DFT results

formula  system  functional  remark  I$_{IR}$ per cell (E ⊥ surface) [km/mol]
clean Si(111)-2×2 with adatoms  band of the Si-Si stretch of SiH2 bonded to Cl and Si (mixed with the motion of the slab's own bonds; one mode per cell) at the reacting site after the step SiH2Cl2(g) → SiH2Cl* + Cl* (at an adatom and the nearest rest atom (bare Si and bare Si)), 1.5 nm² cell  r2SCAN+rVV10  not checked against measurements; this method's intensities are noisy on Si and Ge, and weak ones by twofold or more; the product may have lower forms  0.2